Simulation summary

With DFT (LDA), we obtain for trigonal SnSi2Ge3 (P3m1) (+1% [0001] uniaxial strain) a lowest optical phonon frequency at Γ (imaginary shown as negative) of 50.19 cm-1.

With PET-MAD-S 1.6 (machine-learned potential), we obtain for monoclinic Ba2SiGeF12 (C2/m) a lowest optical phonon frequency at Γ (imaginary shown as negative) of -49.43 cm-1.

Calculations on tetragonal Pb2HfZrO6 (I4mm) (+2% (110) biaxial strain, out-of-plane dimension fixed) with DFT-PBEsol (remark: doubtful) yield a directionally averaged hole effective mass (harmonic mean) of 0.592 mₑ.

With DFT-PBEsol, we obtain for hexagonal WTaCo6 (P-6m2) a density of states within about 0.2 eV of the Fermi energy of 0.959 states/eV per atom and a highest spin magnetic moment among all atomic sites of 0.000 Bohr magnetons.

In experiments on Si3N4 (phase not stated), the electronic permittivity is 4. Calculations on willemite-II trisilicon tetranitride with DFT-PBE yield a lowest optical phonon frequency at Γ (imaginary shown as negative) of 276.3 cm-1 and an average ε∞ of 4.707.

With DFT-PBEsol, we obtain for trigonal B2AlP2As (P3m1) (+1.2% [0001] uniaxial strain) a computed Eg^dir of 1.497 eV.

Calculations on hexagonal PtAg (P6_3/mmc) with DFT-PBEsol yield an elastic stiffness constant C13 of 124.3 GPa, an elastic stiffness constant C33 of 294.4 GPa, an elastic stiffness constant C44 of 34.68 GPa, a ν_VRH of 0.354, a polycrystalline longitudinal sound velocity of 4.192 km s⁻¹ and a transverse acoustic velocity vT in polycrystalline form of 1.991 km s⁻¹.

With DFT-r2SCAN, we obtain for hexagonal WVS4 (P-6m2) a magnetization M of 0.15 μ_B/atom.